According to PBEsol, rhombohedral Pb₂SnSiO₆ [R3̄] has a density ρ of 9.356 g/cm^3, a mean nearest-neighbor separation of 2.013 Å, a unit-cell parameter a of 5.489 Å, a unit cell dimension c of 13.41 Å, an average distance from Sn to its 6 nearest neighbors of 2.060 Å and an average distance from Si to its 6 nearest neighbors of 1.823 Å.
At the r2SCAN level, Cs3CuO [P63/mmc] shows a density ρ of 4.010 g/cm^3, a mean nearest-neighbor separation of 3.057 Å, a unit-cell parameter a of 7.988 Å, a unit cell dimension c of 7.168 Å and an average distance from Cu to its 12 nearest neighbors of 4.163 Å.